Calculated properties

r²SCAN+rVV10 gives a wurtzite Al0.67Sc0.33N(0001) film sandwiched between two Al(111) electrodes under short-circuit boundary conditions (8 cation planes thick, ordered alloy with zigzag chains of the rarer cation, fcc Al strained to fit the film, abrupt single-domain model, with 1/3 H added for each outermost cation at its top interface, polarized toward the top interface, at the interface that the polarization points toward) (remark: not checked against measurements; an electrode reconstructed) a greatest height of the film's N beyond its outermost cations of -0.51 Å.